| formula | symmetry | system | theory | remark | result |
|---|---|---|---|---|---|
| La3Pt4Ge2 | C2/m | neutral Ge interstitial, 27-atom cell, from the pure elements | HSE | doubtful: it includes the strain energy of another functional's geometry | formation energy -0.05 eV |
| BaSrSn2F12 | R-3m | - | mBEEF | - | average electron effective mass 0.66 mₑ |
| CuCN2 | Cmcm | (100) surface, thickness t = 5.9 Å | PBEsol+DMFT | - | maximum long-time d-shell magnetic moment in the paramagnetic phase 0.033 Bohr magnetons; maximum instantaneous local moment of a d shell 0.508 Bohr magnetons |
| Mn2FeCoN4 | I-4 | Cd incorporated on the Co sublattice, on 1 of 4 sublattice sites | PET-OMat-S (machine-learned potential) | - | substitution energy E_sub 2.30 eV |
| BaCa2Br6 | P-31m | - | PET-OMat-S (machine-learned potential) | without LO-TO splitting | highest phonon wavenumber at q = 0 (without LO–TO splitting) 198 1/cm |
| VSe2H | - | neutral missing H atom in a sheet, 48-atom host supercell | HSE | - | CBM depth below vacuum 4.56 eV |
| KAgF5 | C2/m | (100) surface, thickness t = 8.5 Å | HSE | - | electronic DOS in a window of about ±0.2 eV centered on the Fermi energy 0.059 states/eV per atom |
| Mg2Ru2P | P4/mbm | (100) surface, thickness t = 12.0 Å | r²SCAN | - | E_vac − EF 3.53 eV |